wurtzite AlN in P63mc, native Al interstitial (Al(i)), M_tot = 0 μ_B at q = +3, M_tot = 1 μ_B at q = +2, metastable state at q = +2 | HSE06 (remark: one charge is never the lowest (negative U); such values missed their lab check) | ΔE_rel at q = +3, initial geometry q = +2: 1.72 eV
4H-SiC in P63mc, Mg-for-Si substitution neighboring a native C interstitial (Mg(Si)–C(i)), Si site with quasi-cubic stacking, spin magnetic moments of 0 μB in the +2 charge state and 1 μB in the +1 charge state, with the +1 state in a metastable atomic configuration | DD-r2SCAN (remark: the same atoms are lower as another defect; such values missed their lab check) | ΔE_rel at q = +2, initial geometry q = +1: 0.56 eV | S_HR in charge state +2, from the geometry of charge state +1: 10 | ħω_eff, charge state q = +2, along the +2/+1 configuration coordinate: 49 meV | ΔE_rel at q = +1, initial geometry q = +2: 0.53 eV | S_HR in charge state +1, from the geometry of charge state +2: 9.9 | ħω_eff, charge state q = +1, along the +2/+1 configuration coordinate: 49 meV
cassiterite (SnO2), P-for-O substitution (PO), total magnetization (μB): 1 for q = +4, 0 for q = +3 | DD-r2SCAN (remark: it has rearranged away from the named sites; one charge is never the lowest (negative U); the same atoms are lower as another defect; an unsure charge correction; from an extrapolated curve; such values missed their lab check) | ΔE_rel at q = +3, initial geometry q = +4: 0.56 eV | S_HR in charge state +3, from the geometry of charge state +4: 13
hexagonal La2O3, C-for-O substitution (CO), total magnetization (μB): 1 for q = -1, 0 for q = -2 | DD-r2SCAN (remark: such values missed their lab check) | ΔE_rel at q = -1, initial geometry q = -2: 0.74 eV | S_HR in charge state -1, from the geometry of charge state -2: 20 | ħω_eff, charge state q = -1, along the -1/-2 configuration coordinate: 28 meV | ΔE_rel at q = -2, initial geometry q = -1: 0.74 eV | S_HR in charge state -2, from the geometry of charge state -1: 20 | ħω_eff, charge state q = -2, along the -1/-2 configuration coordinate: 28 meV